tetragonal Co2AlSi in No. 123
functional: HSE06
polycrystalline shear wave velocity: 4.228 km s⁻¹
θ_D^el: 632.5 K

orthorhombic LuTi2Al2Ga2 in No. 44
functional: PET-OMAD-S (machine-learned potential)
polycrystalline shear wave velocity: 2.852 km s⁻¹
θ_D^el: 366.4 K

TiCuZnAl in Pmmm
functional: PBEsol
polycrystalline shear wave velocity: 3.177 km s⁻¹
θ_D^el: 437.6 K

orthorhombic YAgS2 in No. 19
functional: PBEsol
polycrystalline shear wave velocity: 2.381 km s⁻¹
θ_D^el: 286.8 K

Cs2AuBr in Cmcm
functional: PBEsol
polycrystalline shear wave velocity: 1.062 km s⁻¹
θ_D^el: 100.7 K

monoclinic Ag2Ga2SeTe3 in No. 5
functional: HSEsol
polycrystalline shear wave velocity: 1.815 km s⁻¹
θ_D^el: 199.1 K

tetragonal MgTiPt2 in No. 123
functional: PBEsol
polycrystalline shear wave velocity: 2.531 km s⁻¹
θ_D^el: 338.8 K

trigonal MgZn5O6 in No. 157
functional: PET-OMAD-S (machine-learned potential)
polycrystalline shear wave velocity: 2.760 km s⁻¹
θ_D^el: 406.4 K

orthorhombic La2Y2BiSb in No. 74
functional: PET-MAD-S 1.6 (machine-learned potential)
polycrystalline shear wave velocity: 1.959 km s⁻¹
θ_D^el: 205.5 K

monoclinic RbVOBr2Cl2 in No. 5
functional: r2SCAN
polycrystalline shear wave velocity: 1.194 km s⁻¹
θ_D^el: 129.5 K

orthorhombic SrCaMgPSb in No. 36
functional: PBEsol
polycrystalline shear wave velocity: 2.693 km s⁻¹
θ_D^el: 293.7 K

monoclinic Cd2HgZnS4 in No. 8
functional: PBEsol
polycrystalline shear wave velocity: 1.905 km s⁻¹
θ_D^el: 223.4 K